Computed values

When one Pt atom on a free-standing 1H-MoSe2 sheet with an isolated Mo vacancy (at its landing site) is calculated with r2SCAN+rVV10 (remark: this method missed its lab check), the perpendicular distance from the mid-plane of the sheet is 0.24 Å.
When lone potassium adatom on suspended monolayer graphene with a single C vacancy whose 3 bordering atoms are all nitrogen substitutionals (at the top of the penetration barrier) is calculated with r2SCAN+rVV10, the perpendicular distance from the mid-plane of the sheet is 0.16 Å, the atoms-in-molecules (AIM) charge on K is 0.79 e, the Hirshfeld moment on K is 0.10 Bohr magnetons, the total magnetisation is 2 Bohr magnetons, the shortest potassium–carbon distance is 2.25 Å and the shortest potassium–nitrogen distance is 2.27 Å.
We ran r2SCAN+rVV10 on one Cs atom on a perfect, vacancy-free 1T-ZrS2 ML sheet (freestanding) (at its landing site) (remark: this method missed its lab check) and found that its perpendicular distance from the mid-plane of the sheet is 4.10 Å.
We ran rev-vdW-DF2 on one Ir atom on a free-standing 1H-TaS2 sheet with an isolated Ta vacancy (in its most strongly bound position) and found that its perpendicular distance from the mid-plane of the sheet is 0.00 Å, its atoms-in-molecules (AIM) charge on Ir is 0.28 e, its Hirshfeld moment on Ir is 0.00 Bohr magnetons, its total magnetisation is 0 Bohr magnetons, its shortest iridium–sulfur distance is 2.42 Å and its shortest iridium–tantalum distance is 3.31 Å.
When one Ne atom on free-standing monolayer h-BN with a four-atom hole (one N and its three neighbours) whose 6 rim atoms are replaced by O (permeation TS) is calculated with r2SCAN+rVV10, the perpendicular distance to the sheet mid-plane is 0.00 Å, the lateral distance from the defect center is 0.00 Å, the partial charge on Ne (Bader) is -0.02 e, the shortest distance between the guest Ne and the O atoms of the sheet is 2.57 Å, the enlargement of the opening, measured as the mean in-plane movement of the guest's nearest neighbours away from it is 0.01 Å and the greatest distance by which a membrane atom is displaced is 0.01 Å.
We ran rev-vdW-DF2 on one Zr atom on a free-standing 1H-TaS2 sheet with an isolated Ta vacancy (at the top of the penetration barrier) and found that its perpendicular distance from the mid-plane of the sheet is 2.31 Å, its atoms-in-molecules (AIM) charge on Zr is 1.86 e, its Hirshfeld moment on Zr is 0.00 Bohr magnetons, its total magnetisation is 0 Bohr magnetons, its shortest zirconium–sulfur distance is 2.35 Å and its E_def of the sheet is 1.19 eV.
When one Au atom on free-standing graphene with a six-atom hole (one ring) whose 6 rim atoms are replaced by N (where it lands) is calculated with r2SCAN+rVV10 (remark: this method missed its lab check), the perpendicular distance from the mid-plane of the sheet is 0.00 Å.
We ran rev-vdW-DF2 on one Zn atom on free-standing monolayer 1H-TaS2 with one Ta vacancy (where it lands) (remark: the same calculation in r2SCAN+rVV10 missed its lab check) and found that its perpendicular distance from the mid-plane of the sheet is 1.53 Å.
We ran r2SCAN+rVV10 on single Mg atom on a freestanding h-BN monolayer with a tetravacancy made by removing one boron atom and its three nearest neighbours (at the top of the penetration barrier) and found that its perpendicular distance from the mid-plane of the sheet is 0.00 Å, its atoms-in-molecules (AIM) charge on Mg is 1.62 e, its Hirshfeld moment on Mg is 0.28 Bohr magnetons, its total magnetisation is 2 Bohr magnetons, its shortest magnesium–boron distance is 2.32 Å and its E_def of the sheet is 0.40 eV.
We ran r2SCAN+rVV10 on one Al atom on defect-free freestanding single-layer 1H-MoSe2 (at the top of the penetration barrier) and found that its perpendicular distance from the mid-plane of the sheet is 0.79 Å, its atoms-in-molecules (AIM) charge on Al is 2.11 e, its Hirshfeld moment on Al is 0.06 Bohr magnetons, its total magnetisation is 1 Bohr magnetons, its shortest aluminum–selenium distance is 2.24 Å and its shortest aluminum–molybdenum distance is 2.47 Å.
When one Au adatom on free-standing monolayer h-BN with a four-atom hole (one N and its three neighbours) whose 6 rim atoms each carry one H (at the top of the penetration barrier) is calculated with r2SCAN+rVV10, the perpendicular distance from the mid-plane of the sheet is 0.00 Å, the atoms-in-molecules (AIM) charge on Au is -0.10 e, the Hirshfeld moment on Au is 0.53 Bohr magnetons, the total magnetisation is 1 Bohr magnetons, the shortest gold–hydrogen distance is 2.14 Å and the shortest gold–nitrogen distance is 2.54 Å.
We ran r2SCAN+rVV10 on 1T-SnS2 monolayer, free-standing, with adjacent upper-face and lower-face S vacancies at minimum separation and one Cr atom (in its most strongly bound position) and found that its perpendicular distance from the mid-plane of the sheet is 0.01 Å, its atoms-in-molecules (AIM) charge on Cr is 1.17 e, its Hirshfeld moment on Cr is 3.57 Bohr magnetons, its total magnetisation is 4 Bohr magnetons and its shortest chromium–sulfur distance is 2.40 Å.
We ran rev-vdW-DF2 on one Pt atom on defect-free freestanding single-layer 1H-NbS2 (in its most strongly bound position) and found that its perpendicular distance from the mid-plane of the sheet is 1.55 Å, its atoms-in-molecules (AIM) charge on Pt is -0.22 e, its Hirshfeld moment on Pt is 0.00 Bohr magnetons, its total magnetisation is 0 Bohr magnetons, its shortest platinum–sulfur distance is 2.27 Å and its shortest platinum–niobium distance is 2.47 Å.
We ran r2SCAN+rVV10 on 1T-SnS2 monolayer, free-standing, with adjacent upper-face and lower-face S vacancies at minimum separation and one Cu atom (at its landing site) (remark: this method missed its lab check) and found that its perpendicular distance from the mid-plane of the sheet is 1.86 Å.
When one Na atom on defect-free freestanding single-layer 1H-WS2 (at the top of the penetration barrier) is calculated with r2SCAN+rVV10, the perpendicular distance from the mid-plane of the sheet is 0.00 Å, the atoms-in-molecules (AIM) charge on Na is 0.77 e, the Hirshfeld moment on Na is 0.01 Bohr magnetons, the total magnetisation is 1 Bohr magnetons, the shortest sodium–tungsten distance is 2.27 Å and the shortest sodium–sulfur distance is 2.34 Å.
When Mn adatom on suspended graphene with a 5-7 tilt grain boundary (misorientation angle 21.8°) (at its landing site) is calculated with r2SCAN+rVV10 (remark: this method missed its lab check), the perpendicular distance from the mid-plane of the sheet is 2.12 Å.
When 1T-TiS2 monolayer, free-standing, with adjacent upper-face and lower-face S vacancies at minimum separation and one Y atom (in its most strongly bound position) is calculated with r2SCAN+rVV10, the perpendicular distance from the mid-plane of the sheet is 1.67 Å, the atoms-in-molecules (AIM) charge on Y is 1.96 e, the shortest yttrium–sulfur distance is 2.52 Å and the shortest yttrium–titanium distance is 3.41 Å.
We ran r2SCAN+rVV10 on one Ru atom on free-standing pristine graphene, at 6% biaxial tension (at the transition state for passing through) and found that its perpendicular distance from the mid-plane of the sheet is 0.00 Å, its atoms-in-molecules (AIM) charge on Ru is 0.76 e, its Hirshfeld moment on Ru is 0.98 Bohr magnetons, its total magnetisation is 2 Bohr magnetons, its shortest ruthenium–carbon distance is 1.96 Å and its E_def of the sheet is 9.22 eV.
When one Pt atom on free-standing pristine monolayer h-BN, at 6% biaxial tension (where it lands) is calculated with r2SCAN+rVV10 (remark: this method missed its lab check), the perpendicular distance from the mid-plane of the sheet is 1.91 Å.
We ran r2SCAN+rVV10 on one Li atom on free-standing monolayer 1T-ZrS2 with two S vacancies, one in each face and as close as they can be (where it lands) (remark: this method missed its lab check) and found that its perpendicular distance from the mid-plane of the sheet is 2.69 Å.
When an isolated S atom on a suspended pristine bilayer of hexagonal SiO2 (at its deepest site) is calculated with r2SCAN+rVV10, the perpendicular distance to the sheet mid-plane is 0.00 Å, the partial charge on S (Bader) is -0.06 e, the magnetic moment in the PAW sphere of S is 1.09 μB, the shortest distance between the guest S and the O atoms of the sheet is 3.03 Å, the shortest distance between the guest S and the Si atoms of the sheet is 3.44 Å and the greatest distance by which a membrane atom is displaced is 0.04 Å.
We ran r2SCAN+rVV10 on 1T-HfSe2 monolayer, free-standing, with adjacent upper-face and lower-face Se vacancies at minimum separation and one V atom (at its landing site) (remark: this method missed its lab check) and found that its perpendicular distance from the mid-plane of the sheet is 1.78 Å.
When single Ga atom on free-standing graphene with a C monovacancy (at its landing site) is calculated with r2SCAN+rVV10 (remark: this method missed its lab check), the perpendicular distance from the mid-plane of the sheet is 1.06 Å.
We ran rev-vdW-DF2 on one Cr atom on free-standing monolayer 1H-NbS2 with two S vacancies, one in each face and as close as they can be (at the transition state for passing through) and found that its perpendicular distance from the mid-plane of the sheet is 0.22 Å, its atoms-in-molecules (AIM) charge on Cr is 0.40 e, its Hirshfeld moment on Cr is 2.04 Bohr magnetons, its total magnetisation is 2.72 Bohr magnetons, its shortest chromium–niobium distance is 2.35 Å and its shortest chromium–sulfur distance is 2.43 Å.